| formula | symmetry | case | method | remark | energy relative to the P222 order [meV/atom] |
|---|---|---|---|---|---|
| CuAgZnBr4 | #1 | P1 order with 50% unlike pairs | OFR2 | doubtful: it includes the strain energy of another functional's geometry | 13.69 |